Calculated properties

| compound | case | theory | remark | O 1s core-level shift (CLS) from the mean O binding energy in the pristine film [eV] |
|---|---|---|---|---|
| amorphous In-Ga oxide (In:Ga = 1:1) | O atom (of a hydroxyl; neighbours Ga at 2.15 Å (which has 5 O), In at 2.16 Å (5 O), In at 2.35 Å (6 O); H at 0.979 Å; 0.98 Å from the defect) at interstitial H (charge +1; as a hydroxyl; nearest metals Ga at 2.5 Å, In at 2.6 Å, In at 2.9 Å, Ga at 3.1 Å and Ga at 3.2 Å) | LAK ΔSCF on r2SCAN geometries | a learned potential made the glass; without the cell's charged background, about 0.2 eV higher per unit of positive charge | 1.46 |